Computed values

| Crystal | Space group | Case | Theory | Remark | Result |
|---|---|---|---|---|---|
| fcc Cu | - | Zn at a substitutional site (ZnCu), 1 out of 27 | r²SCAN | doubtful: the k-mesh, or the interpolation on it, may be too coarse | density of states within about 0.4 eV of the Fermi level 0.306 states/eV per atom |
| Ru$_2$Cu$_3$Al$_5$ | P4/mmm | Zn substituting for Al (ZnAl) (next to 6 Al and 8 Ru), 1 out of 20 | LDA | - | density of states within about 0.4 eV of the Fermi level 0.369 states/eV per atom |
| cubic ScNbIr₆B | F4̄3m, No. 216 | point defect Ta_{Nb}, substituted fraction x = 1/4 | GGA-PBE | - | density of states within about 0.4 eV of the Fermi level 0.411 states/eV per atom |
| B$_4$PN$_3$ | Pm$\bar{3}$m | - | GGA-PBE | doubtful | density of states within about 0.4 eV of the Fermi level 0.270 states/eV per atom |
| Zr$_3$Cu$_3$PdSi$_2$ | P$\bar{6}$2m | - | GGA-PBE | - | density of states within about 0.4 eV of the Fermi level 0.493 states/eV per atom |
| Co$_4$Al$_3$Ga | Im$\bar{3}$m | - | r²SCAN | - | density of states within about 0.4 eV of the Fermi level 0.399 states/eV per atom; shear modulus (Hill average) 126.0 GPa; Young's modulus (Hill average) 312.4 GPa; highest zone-centre vibration of the computed cell 397.7 cm⁻¹; energy of mixing from CoGa and CoAl in the Pm-3m structure -0.987 meV/atom; Poisson's ratio (Hill average) 0.240 |
| TiVO4 | Cmcm | - | LDA | - | density of states within about 0.4 eV of the Fermi level 0.498 states/eV per atom; largest spin moment on one atom 0.000 μB |
| Nb3SnSe8 | - | sheet | GFN1-xTB (tight binding) | - | density of states within about 0.4 eV of the Fermi level 0.897 states/eV per atom |
| D019 Ni$_3$Sn | - | neutral Ni on the Sn site (NiSn), 24-site supercell | GGA-PBE | doubtful | density of states within about 0.4 eV of the Fermi level 1.061 states/eV per atom; spin polarisation near the Fermi level -14.52 % |
| NbSi$_2$ | P3$_1$12 | Zr substituting for Nb (ZrNb), 1 out of 9 | r²SCAN | - | density of states within about 0.4 eV of the Fermi level 0.283 states/eV per atom |
| hexagonal MgB$_2$ | - | neutral O in an interstitial position (O$_{\mathrm{i}}$), 24-site supercell | GGA-PBE | - | density of states within about 0.4 eV of the Fermi level 0.179 states/eV per atom |
| TiTaCN | R3m | Sb substituting for Ta, 1 in 7 | rev-vdW-DF2 | - | density of states within about 0.4 eV of the Fermi level 0.317 states/eV per atom |
| GeGaSbTe$_4$ | - | Sn substituting for Ge (SnGe) in a sheet, 1 out of 4 | GGA-PBEsol | - | density of states within about 0.4 eV of the Fermi level 0.413 states/eV per atom |
| PbGeSi$_4$ | P3m1 | neutral vacancy on the Si sublattice (VSi) (site 1 of 4), 24-site supercell | r²SCAN | - | density of states within about 0.4 eV of the Fermi level 0.232 states/eV per atom |
| Ti2NbVO8 | C222 | - | r²SCAN+rVV10 | - | density of states within about 0.4 eV of the Fermi level 0.312 states/eV per atom; spin polarisation near the Fermi level 86.94 %; largest spin moment on one atom 1.666 μB |
| L21 NbRu$_2$Al | - | - | GGA-PBEsol | - | density of states within about 0.4 eV of the Fermi level 0.126 states/eV per atom |
| Pb$_2$Si$_3$Ge$_5$ | I$\bar{4}$m2 | P substituting for Ge (PGe) (site 1 of 3), 20% P doping | GGA-PBEsol | - | density of states within about 0.4 eV of the Fermi level 0.284 states/eV per atom |
| SnMoSSe$_3$ | Cm | - | r²SCAN+rVV10 | - | density of states within about 0.4 eV of the Fermi level 0.389 states/eV per atom |
| rutile MoO$_2$ | - | Ta substituting for Mo (TaMo), 1 out of 8 | GGA-PBE | - | density of states within about 0.4 eV of the Fermi level 0.395 states/eV per atom; spin polarisation near the Fermi level 55.23 %; net spin moment of the cell 14.98 μB; largest spin moment on one atom 1.925 μB |
| TiTaSi$_4$ | Amm2 | Ge substituting for Si (GeSi) (site 4 of 4), 12.5% Ge doping | r²SCAN+rVV10 | - | density of states within about 0.4 eV of the Fermi level 0.405 states/eV per atom |
| hexagonal NbWTe₄ | P6̄m2, No. 187 | point defect I_{Te} (next to 3 W), x_I = 25% | r²SCAN | - | density of states within about 0.4 eV of the Fermi level 0.805 states/eV per atom |
| CdSn$_5$O$_6$ | Pm | - | PBE+D3(BJ) | - | density of states within about 0.4 eV of the Fermi level 0.103 states/eV per atom |
| Si$_2$CGe | P3m1 | - | GFN1-xTB (tight binding) | - | density of states within about 0.4 eV of the Fermi level 0.089 states/eV per atom |
| IrRh$_2$Al$_3$ | Cmmm | neutral C in an interstitial position (C$_{\mathrm{i}}$), 24-site supercell | LDA | doubtful | density of states within about 0.4 eV of the Fermi level 0.386 states/eV per atom |